Relaxed structures from a DFT study of rock-salt MgO with 1 Al for Mg and 1 Li for Mg in 16 formula units; lowest arrangement found, stress-free

They can include metastable forms, forms that only their symmetry keeps from distorting, and reference structures, such as a clean host or a free molecule. Many lattices were held, and may come from another functional. Learned potentials proposed many of the starting structures, and made any amorphous part.

A crystal, started in the rock salt structure (AlLiMg14O16), relaxed in PBEsol with the lattice free:
{"group": "I4/mmm", "cell": {"a": 8.37, "c": 8.395}, "sites": [["Al", "2a", 0, 0, 0], ["Li", "2b", 0, 0, 0.5], ["Mg", "4c", 0, 0.5, 0], ["Mg", "8h", 0.247, 0.247, 0.5], ["Mg", "16n", 0, 0.2482, 0.2528], ["O", "4d", 0, 0.5, 0.25], ["O", "4e", 0, 0, 0.2282], ["O", "8f", 0.25, 0.25, 0.25], ["O", "8i", 0, 0.2373, 0], ["O", "8j", 0, 0.2554, 0.5]]}

A crystal, started in the rock salt structure (AlLiMg14O16), relaxed in r2SCAN+rVV10 with the lattice free:
{"group": "I4/mmm", "cell": {"a": 8.323, "c": 8.348}, "sites": [["Al", "2a", 0, 0, 0], ["Li", "2b", 0, 0, 0.5], ["Mg", "4c", 0, 0.5, 0], ["Mg", "8h", 0.247, 0.247, 0.5], ["Mg", "16n", 0, 0.2483, 0.2529], ["O", "4d", 0, 0.5, 0.25], ["O", "4e", 0, 0, 0.2284], ["O", "8f", 0.25, 0.25, 0.25], ["O", "8i", 0, 0.2374, 0], ["O", "8j", 0, 0.2554, 0.5]]}

A crystal, started in the rock salt structure (AlLiMg14O16), relaxed in LDA with the lattice free:
{"group": "I4/mmm", "cell": {"a": 8.273, "c": 8.3}, "sites": [["Al", "2a", 0, 0, 0], ["Li", "2b", 0, 0, 0.5], ["Mg", "4c", 0, 0.5, 0], ["Mg", "8h", 0.2469, 0.2469, 0.5], ["Mg", "16n", 0, 0.2483, 0.2529], ["O", "4d", 0, 0.5, 0.25], ["O", "4e", 0, 0, 0.2289], ["O", "8f", 0.25, 0.25, 0.25], ["O", "8i", 0, 0.2377, 0], ["O", "8j", 0, 0.2551, 0.5]]}
